DFT results

1. clean (111) surface of platinum, As atom (bonded to 3 H, and to Pt of the surface) of intact adsorbed AsH3, adsorbed at a surface density of 0.94 × 10¹⁴ per cm²: r2SCAN ΔSCF on r2SCAN+rVV10 geometries (remark: its lab check passed, but had no case like this; its calibration, in a metal, may not carry over; at best metastable, as a reacted form is lower) binding energy of the As 3d5/2 photoemission line (zero at the Fermi level, calibrated using one measured line) 42.62 eV